Simulation summary

tetragonal AlRu₄TaTiSi (P4/mmm), temperature: 300 | Boltzmann equation in PET-MAD, on a structure that the potential relaxed and DFT didn't | average κL at room temperature (MLIP, BTE): 19.01 W/m·K | phonon thermal conductivity in the direction of highest conductivity at room temperature from Boltzmann transport calculations with an ML potential: 20.36 W/m·K | lattice contribution to the thermal conductivity at room temperature, minimized over direction (Boltzmann equation, ML interatomic potential): 16.32 W/m·K | ratio of maximum to minimum directional lattice thermal conductivity at room temperature from the Boltzmann transport equation with a machine learning interatomic potential: 1.25 | isotopically pure mean κL at room temperature (MLIP, BTE): 21.32 W/m·K | mean relative phonon linewidth at room temperature (BTE, machine-learning potential): 0.38 %
trigonal AlBe₆CuLi (P3m1) | phonons alone in r2SCAN, at 300 K | electronic mean free path ℓ at room temperature from r²SCAN, with any spin–orbit coupling correction included: 12.7 nm | intrinsic (phonon-limited) resistivity ρ at room temperature: 15.14 μΩ cm
tetragonal Al₂TeSe₄ (I4/m) | DD-r2SCANH with spin-orbit coupling | minimum direct energy gap less the fundamental gap with the dielectric-dependent hybrid DD-r²SCANH: 0.36 eV
trigonal Be₂NbC₂(011̄1) (P3̄m1) | r²SCAN | surface energy σ: 1.62 J/m²
Ca3SnO2 (P63/mmc) | r²SCAN | computed band gap Eg: 0.00 eV
ThB12 (Fm-3m), (331) surface | r²SCAN | surface energy σ: 2.55 J/m²
tetragonal ordered Mg₀.₅Hg₀.₅SnAs₂(1 0 1) (I4̄) | r2SCAN+rVV10 (remark: may be polar) | surface energy σ: 0.71 J/m²
Po2Te (P-3m1) | r²SCAN | average volume per atom: 37.4 Å³/atom
monoclinic ScK₂CsTe₃ (C2/m), temperature: 300 | Boltzmann equation in PET-MAD, on a structure that the potential relaxed and DFT didn't | average κL at room temperature (MLIP, BTE): 0.30 W/m·K | phonon thermal conductivity in the direction of highest conductivity at room temperature from Boltzmann transport calculations with an ML potential: 0.38 W/m·K | lattice contribution to the thermal conductivity at room temperature, minimized over direction (Boltzmann equation, ML interatomic potential): 0.22 W/m·K | ratio of maximum to minimum directional lattice thermal conductivity at room temperature from the Boltzmann transport equation with a machine learning interatomic potential: 1.74 | isotopically pure mean κL at room temperature (MLIP, BTE): 0.30 W/m·K | mean relative phonon linewidth at room temperature (BTE, machine-learning potential): 6.44 %
CuAu-I ordered In₀.₅Ga₀.₅As | r2SCAN+rVV10 | B0: 66 GPa
orthorhombic ordered Ba₀.₅Sr₁.₅CuO₃ (Pmm2) | r²SCAN | net magnetization: 0.00 μB per atom
cubic Ac₄Si₃(1 0 0) (I4̄3d) | r²SCAN | E_vac − EF: 1.99 eV
SrLa2Se4 (I-42d) | HSE06 | computed band gap Eg: 2.65 eV
hexagonal ZnLu₂S₄ (P6₃mc), gap: HSE06, wavelength: 400, thickness: 500 | r2SCAN with independent particles and HSE06's gap, where absorption reaches 1 per μm (remark: 1.20 eV above the gap) | photon energy at which the absorption coefficient reaches 1 μm⁻¹: 3.32 eV
orthorhombic ZnSi₂B₁₂ (Pnma), temperature: 300, grain: 20 | Boltzmann equation in PET-MAD, on a structure that the potential relaxed and DFT didn't | relative weight of the Wigner coherence term in κ_lat at room temperature (BTE with an ML interatomic potential): 13.84 % | MLIP-BTE ratio of four-phonon to total scattering for heat-conducting modes at room temperature: 5.9 % | Λ at κ_cum/κL = 0.5 (MLP-based phonon BTE, 300 K): 6.7 nm | κL along a at room temperature (MLIP, BTE): 2.94 W/m·K | BTE-calculated LTC along the b axis at room temperature using a machine-learning force field (MLFF): 5.50 W/m·K | MLIP-based BTE lattice thermal conductivity along c at room temperature: 3.98 W/m·K
anti-B-sesquioxide-type trimagnesium dinitride | r2SCANh | net magnetization: 0.00 μB per atom
orthorhombic Cr₇Rb₆Te₁₀ (Amm2) | HSE06 | computed smallest direct gap: 1.57 eV
cubic In₄Zn₁₂MgNa₁₂Ge₁₆ (I4̄3m) | r²SCAN | net magnetization: 0.00 μB per atom
tetragonal SnGe₂O₆ (P4₂/mnm), gap: G0W0 | MPB, on r2SCAN with the gap of G0W0@r2SCAN | shortest wavelength with anomalous dispersion in a waveguide: 518 nm
rhombohedral ordered Sn₀.₇₅Ge₀.₂₅Te (R3m), temperature: 600, bands: hse06, carriers: electrons, doping: 19 | perturbation theory (r2SCAN) | ion-clamped dielectric constant passed to AMSET: 35.5
orthorhombic Li₂PtO₃ (lithium platinate) (Fddd), (1 3 1) facet | r²SCAN | surface energy σ: 1.60 J/m²
rhombohedral Ba₇O₆ (R3̄) | r2SCAN+rVV10 | largest atom-resolved magnetic moment: 0.03 Bohr magnetons | magnetization: 0.04 T | magnitude of the spin polarisation P at the Fermi energy: 0.00 %
orthorhombic ZrIBr (Pnnm), temperature: 300 | Boltzmann equation in PET-MAD, on a structure that the potential relaxed and DFT didn't | relative weight of the Wigner coherence term in κ_lat at room temperature (BTE with an ML interatomic potential): 0.32 % | MLIP-BTE ratio of four-phonon to total scattering for heat-conducting modes at room temperature: 3.5 % | Λ at κ_cum/κL = 0.5 (MLP-based phonon BTE, 300 K): 85.8 nm | κL along a at room temperature (MLIP, BTE): 12.63 W/m·K | BTE-calculated LTC along the b axis at room temperature using a machine-learning force field (MLFF): 0.42 W/m·K | MLIP-based BTE lattice thermal conductivity along c at room temperature: 14.57 W/m·K
monoclinic Cu₂AgNaO₄ (C2/m) | r2SCAN+U | shear modulus: 26 GPa | E-modulus: 69 GPa